First-principles data

Task: estimate the transition-state theory on optB88-vdW//r2SCAN+rVV10 result for tricarbonyl(trimethylenemethane)ruthenium adsorbed on a full inhibitor layer of ethanethiol (bound by EtSH → C2H5S* + ½ H2; 5.0 per nm²), less one molecule per cell, on bare TiN(100) (1.78 nm² cell, gas at 10 Pa) (remark: not checked against measurements; with estimated vibrations).
Answer: common logarithm of the fraction of sites occupied by the intact molecule at equilibrium at 250 °C, disregarding reactions -3.9

Task: estimate the r2SCAN + spin-orbit coupling result for YCu<sub>2</sub>Si<sub>2</sub> (I4/mmm, no. 139) (remark: not checked against measurements).
Answer: total EPC strength λ 0.225, a-axis transport EPC constant 0.240, transport electron-phonon coupling strength λ<sub>tr</sub> for current along c 0.231 and logarithmic mean phonon energy, ω<sub>log</sub> 22.3 meV

Q: What does CCSD(T)//ωB97X-D3(BJ) give for gaseous BCl3 (name: boron trichloride) (remark: not checked against measurements)?
A: The EA_ad is 0.51 eV and the anion vertical electron detachment energy (VEDE) is 1.73 eV.

Task: estimate the PBE0-D3(BJ)//ωB97X-D3(BJ) result for the gas-phase dissociative electron attachment e⁻ + Zn(MeCp)2 → Zn(MeCp) + MeCp⁻ (remark: not checked against measurements).
Answer: 0 K thermochemical threshold energy 0.88 eV

Task: estimate the HSE06 result for Er at the Hf position in HfZrO<sub>4</sub> (Cmmm, no. 65) (remark: a lower state may be missing; a charge may not be stable; the host's gap may be too narrow; not checked against measurements; 4f levels left out).
Answer: (0/1−) charge transition level above the VBM 0.34 eV and (0/1−) charge transition level below the CBM 4.98 eV

Q: What does HSE06 give for CaCuIn2 (Cmcm) (r2SCAN structure, axes a < c < b)?
A: The ballistic conductance per unit area across the (001) plane is 0.342 ×10¹⁵ S/m², the ballistic conductance per unit area across the (100) plane is 0.423 ×10¹⁵ S/m², the ballistic conductance per unit area across the (010) plane is 0.341 ×10¹⁵ S/m², the ballistic conductance per unit area across the (110) plane is 0.425 ×10¹⁵ S/m², the ballistic conductance per unit area across the (101) plane is 0.407 ×10¹⁵ S/m² and the ballistic conductance per unit area across the (011) plane is 0.359 ×10¹⁵ S/m².

Task: estimate the HSE06 result for V_O defect in amorphous In-Ga-Zn oxide, In/Ga/Zn = 4/2/3 (168-atom sample no. 3, Fermi level at the conduction band minimum, against ½O2) (remark: a learned potential made the glass; not checked against measurements; corrected for the glass's own relaxation).
Answer: E<sub>f</sub> + E<sub>m</sub> (lowest formation energy, long-range migration barrier), q = +2 3.27 eV

Task: estimate the r2SCAN+rVV10//rev-vdW-DF2 result for solid Ca(C2H12B2N)2(dme) (C2H12B2N has SMILES [BH3-][N+]([BH3-])(C)C) (molecular crystal, space group P-1, 4 formula units per primitive cell) (remark: the same calculation in rev-vdW-DF2 missed its lab check on differences between like compounds).
Answer: static energy of sublimation ΔE<sub>sub</sub>, phonons and molecular vibrations excluded 122.8 kJ/mol and enthalpy of sublimation at 298 K, estimated as the static sublimation energy minus 2RT 117.9 kJ/mol

Q: What does r2SCAN+rVV10 give for a single Ru adatom on Ru(0001) with a quarter monolayer of O (remark: the slab's magnetism may be an artefact; the added element's arrangement is assumed)?
A: The closest O separation at the diffusion saddle point (lowest-barrier hop) is 2.07 Å, the height h at the TS of the most favorable hop, above the top atom of the clean surface is 0.75 Å, the Bader charge at the saddle point of the lowest-barrier hop is 0.36 e and the abs(m<sub>s</sub>) of the adatom from Hirshfeld partitioning, saddle point of the lowest-barrier hop is 2.10 μB.

Q: What does rev-vdW-DF2//r2SCAN+rVV10 give for the reaction H2S(g) → S(surface) + H2(g) on Ni(100) surface carrying 12.5 adsorbed sulfur atoms per nm², with no termination before adsorption (0.96 nm² cell) (remark: r2SCAN+rVV10 missed its lab check; a rebuilt layer, which a real surface needn't reach; its electronic state is in doubt; this coverage is unstable against its neighbours, or a lower structure was missed)?
A: The integral reaction energy at this coverage, averaged from zero coverage is -1.66 eV.

Q: What does ωB97X-D3(BJ) give for TS(Ru(CO)<sub>3</sub> + H<sub>2</sub>O → RuH(OH)(CO)<sub>3</sub>, gas-phase oxidative addition) (singlet path)?
A: The magnitude of the imaginary vibrational frequency is 1274 cm⁻¹ and the Hirshfeld charge of the first reactant fragment is 0.15 e.

Q: What does scalar-relativistic r2SCAN give for an isolated pair of neutral Mn and Hg atoms (lowest electronic state found)?
A: The energy of the highest occupied orbital at an internuclear distance of 2.2 Å is -3.76 eV, the energy of the highest occupied orbital at an internuclear distance of 2.4 Å is -3.88 eV, the energy of the highest occupied orbital at an internuclear distance of 2.6 Å is -4.01 eV and the energy of the highest occupied orbital at an internuclear distance of 2.8 Å is -4.13 eV.